DFT results

## Fe$_{5}$GaAl$_{2}$ in No. 139
r²SCAN results
unscreened intraband plasma energy: 4.86 eV
unscreened plasma energy (minimum over polarisation directions): 4.69 eV
first (lowest) plasmon energy: 18.33 eV
−ε$_{1}$/ε$_{2}$ at 633 nm: 0.11
solar absorptance of an opaque sample: 40 %
visible light transmission (VLT) through a 10 nm film: 28 %